Compound; Space group; Method; Result
Ba2SiS4; P21/m, monoclinic; PBEsol; "lowest zone-centre optic mode frequency (negative when imaginary) 57.25 cm⁻¹; average ε_∞ 5.080; n_avg (long-wavelength limit, mean over directions) 2.254"
LaIrIn2; Cmcm, orthorhombic; r2SCAN; formation enthalpy -0.7 eV/atom